First-principles data

Q: What does LDA on r²SCAN+rVV10 geometries give for a slab model of the tetragonal HfO2 (101) surface (P42/nmc, free-standing, 6 cation layers) (3.6 × 3.6 × 5.2 Å cell setting, bare surfaces, 1 Hf replaced by Mg in the 2nd cation layer and 1 O removed from the slab per 45 Å² cell) (remark: not checked against measurements; the doped film is only metastable)?
A: The solution energy (taking up rock-salt MgO and giving off monoclinic HfO2) is 0.591 eV per Mg and the change on doping in the vacuum-level step (face near the dopants minus far face) is -0.63 eV.